Computed values

CuSn4 (Ccce) by r2SCAN meta-GGA → calculated band gap E_g 0.00 eV
AuInTeSe (P1) by r²SCAN-L → mean atomic volume 30.2 Å^3/atom
Sr2SbBr (P4/mmm) by DFT (PBEsol) → polycrystalline shear modulus in the Voigt-Reuss-Hill approximation 19.24 GPa, VRH-averaged elastic modulus E 47.84 GPa, elastic constant C11 50.59 GPa, elastic constant C12 27.46 GPa, elastic constant C13 6.38 GPa, elastic constant C33 101.3 GPa
BiSbO4 (I41/a) by DFT (PBEsol) → direction-averaged hole mass m_h (harmonic mean) 1.477 m_0, highest Gamma-point phonon wavenumber of the calculated cell 679.2 1/cm
ordered LaCoGe0.5Si0.5 (P4mm) by DFT (PBEsol) → formation energy -0.68 eV atom⁻¹
LiRh2Al (Fm-3m), with the lattice vectors of MnRh2Al by DFT-LDA → wavenumber of the lowest-lying optical phonon at the Brillouin zone centre (negative if imaginary) 151.6 1/cm
ordered Zn0.5Cd0.5Ga2O4 (C2/m) by r²SCAN+D4 → mean atomic volume 10.7 Å^3/atom
Ni2GeO4 (Fd-3m) by PET-OMat-S (machine-learned potential) → mean atomic volume 10.3 Å^3/atom
LaHgHfP3 (P21/m) by r²SCAN+D3(BJ) → mean atomic volume 21.4 Å^3/atom
SrCaSi (P4_2/mmc) by r2SCAN meta-GGA → lattice constant a 5.246 Å, c lattice constant 7.405 Å, volumetric mass density 2.539 g/cm³, mean NN distance 3.210 Å
Na2AgAuF8 (Fmmm) by HSE06 hybrid DFT → calculated band gap E_g 2.95 eV
ZnSiPBi (I2_12_12_1) by DFT (PBEsol) → polycrystalline shear modulus in the Voigt-Reuss-Hill approximation 30.06 GPa, VRH-averaged elastic modulus E 77.72 GPa, Poisson's ratio (Voigt–Reuss–Hill average) 0.292, polycrystalline P-wave velocity 4.192 km s⁻¹, aggregate shear-wave velocity V_S 2.270 km s⁻¹, elastic Debye temperature θ_D 262.5 K
SiBr2Cl (C2/m) by DFT-LDA → mean atomic volume 26.6 Å^3/atom
Ra4BiP3H4 (R3m) by DFT (PBEsol) → effective mass of electrons 0.52 m_0
NaAlSe2 (C2), uniaxial strain ε = +2.4% along [010] by RS-DDH → calculated smallest direct gap 5.087 eV
Rb2KPdCl5F (Cm) by DFT (PBEsol) → mean atomic volume 26.6 Å^3/atom
LiNbO3-type MgTiO3 by DFT (PBEsol) → formation energy -3.06 eV atom⁻¹ [measured: MgTiO3 (R-3): formation enthalpy = -1572.6 kJ/mol, or -3.2597 eV/atom (298.15 K, solution calorimetry)]
Nb2Mo4IrGa (Pm) by HSE06 hybrid DFT (remark: doubtful: it includes the strain energy of another functional's geometry) → formation energy -0.21 eV atom⁻¹
Zr5Cr (P4/mmm) by OFR2 → magnetization M 0.39 μB per atom
ordered Cs0.25Rb0.25K0.5Cl (P2/m) by HSE06 hybrid DFT → calculated band gap E_g 6.18 eV
ScNb2Mg (P4/mmm) by r2SCAN meta-GGA (remark: doubtful: the average over energy may be far from the value at the Fermi level itself, and can even change the other way) → D(E) averaged from about 0.2 eV below to about 0.2 eV above E_F 1.061 states/eV per atom
ZnCrP2O7 (P1) by HSE06 hybrid DFT → magnetization M 0.36 μB per atom
GeSi3 (Cmcm) by GFN1-xTB (tight binding) → mean atomic volume 22.6 Å^3/atom
Ba2La2O2S3 (C2/m), with the lattice vectors of Sr2La2O2S3 by HSE06 hybrid DFT → calculated smallest direct gap 3.270 eV
ordered Cs0.25K0.25Rb0.5LiTe (I4mm) by r2SCAN meta-GGA → formation energy -1.26 eV atom⁻¹
HfSeH2 (R3m) by DFT (PBEsol) → effective mass of electrons 0.29 m_0
LiSbS (P21/m) by DFT-LDA → mean atomic volume 22.2 Å^3/atom
Ti3Au (P4/mmm) by RPA@r²SCAN → formation energy -0.24 eV atom⁻¹
SrLaAg2P2 (P-3m1) by PET-MAD-S 1.6 (machine-learned potential) → mean atomic volume 23.0 Å^3/atom
ordered InP0.4As0.2Sb0.4 (I-4m2) by r2SCAN meta-GGA → lattice constant a 4.394 Å, c lattice constant 30.93 Å, volumetric mass density 5.308 g/cm³, mean NN distance 2.666 Å
PdSnSeS2 (C2/m) by optB88-vdW → formation energy -0.37 eV atom⁻¹
FrAu2CuSe2 (C2/m), +2% strain along [010], no Poisson relaxation by r2SCAN meta-GGA → mean NN distance 2.582 Å, shortest Fr–neighbor distance in the first coordination shell 3.713 Å, maximum first-shell Fr–neighbour separation r_max 4.656 Å